DFT results

Pd$_{12}$Hf$_{3}$Mg (P4/mmm, no. 123), Pd-site Zn (site 1 of 5), sublattice concentration 1/24; r²SCAN; unit-cell parameter a 3.987 Å; lattice parameter c 15.64 Å; average bond length at the dopant site (12 nearest neighbors) 2.768 Å; relative variation of the volume per atom -0.711 %
ordered Ge$_{0.375}$Si$_{0.625}$ (P$\bar{4}$m2, no. 115); r²SCAN; unit-cell parameter a 3.904 Å; lattice parameter c 11.03 Å